Computed values

Task: estimate the HSE06 hybrid DFT result for a (010)-oriented surface of Cu₂HgGeS₃Se (Cm) (7.8 Å film).
Answer: ionization energy 6.4 eV

Q: What does LDA (VWN) give for Np4As3P (Im-3m) (remark: doubtful: it includes the strain energy of another functional's geometry)?
A: The formation energy referenced to the Pm3̄m phases of NpAs and NpP is 11.94 meV atom⁻¹.

Q: What does r2SCAN meta-GGA give for a neutral Se vacancy (next to 3 Cr and 1 Cu) in Cu2Cr3SbSe8 (R-3m) (28-atom cell, from the pure elements)?
A: The E_f is 2.4 eV.

Task: estimate the r2SCAN meta-GGA result for a (112̄0)-oriented surface of RbIrTe₂ (R3̄m) (10.3 Å film).
Answer: average nearest-neighbor distance 2.863 Å, slab thickness between the outermost nuclei 9.645 Å and minimum interatomic distance 2.537 Å

Task: estimate the HSE03 result for a Mg-on-Zn substitution (site 1 of 2) in SrZn₃ (Pmmn) (16.7% Mg).
Answer: electronic density of states near the Fermi level (within about 0.4 eV) 0.469 states/eV per atom

Q: What does HSE06 hybrid DFT give for a (010)-oriented surface of In₂ZrTe₃ (C2/m) (6.4 Å film)?
A: The ionization energy is 4.6 eV.

Task: estimate the HSE06 hybrid DFT result for ordered Cd₀.₂₅Zn₀.₇₅S₀.₇₅Te₀.₂₅ (Imm2).
Answer: crystallographic density D_x 4.716 g/cc, average nearest-neighbor distance 2.426 Å, unit-cell edge length a 8.076 Å, unit-cell edge length b 8.126 Å, unit-cell edge length c 11.43 Å and average distance from S to its 4 nearest neighbors 2.437 Å

Q: What does r2SCAN+D3(BJ)-ATM give for a neutral Pd antisite on the Se site in K₂Pd₃Se₄ (Fddd) (36-atom cell, from the pure elements)?
A: The E_f is 2.3 eV.

Q: What does r2SCAN meta-GGA give for a (110)-oriented surface of NbMo₈ (I4/mmm) (6.7 Å film)?
A: The surface energy γ is 3.1 J/m2.

Q: What does DFT-LDA give for a Re-on-Zr substitution in cubic zirconium(III) nitride (1 in 16) (remark: doubtful: it includes the strain energy of another functional's geometry)?
A: The substitution energy E_sub is 5.2 eV.

Task: estimate the HSE06 hybrid DFT result for a neutral I vacancy (site 1 of 3) in Na4LiI5 (R-3m) (30-atom cell, from the pure elements).
Answer: E_f 3.7 eV

Task: estimate the r2SCAN+SOC result for Ca₄MgAg (P4/mmm).
Answer: electronic density of states near the Fermi level (within about 0.4 eV) 0.844 states/eV per atom

Q: What does r2SCAN+rVV10 give for MgAs₂P₂ (P2₁/c)?
A: The strong-absorption onset (α = 10 μm⁻¹) is 2.124 eV, the R at 589 nm is 34.13 %, the refractive index at 589 nm is 3.750, the 589 nm extinction coefficient is 0.457, the refractive index at 193 nm is 1.873 and the 193 nm extinction coefficient is 2.650.

Task: estimate the MEAM (force field) result for the (110) surface of CrMn2Ni (Fm-3m) (8.0 Å film).
Answer: surface energy γ 1.5 J/m2

Task: estimate the DFT (PBEsol) result for Cs₄CuAgAs₂ (C2/m).
Answer: calculated E_g 0.9 eV

Q: What does DD-RSH-CAM give for Ca2Ta2O7 (Fd-3m)?
A: The calculated widest band gap in the vicinity of the Fermi level is 4.889 eV and the calculated E_gap (HOMO-LUMO) is 4.889 eV.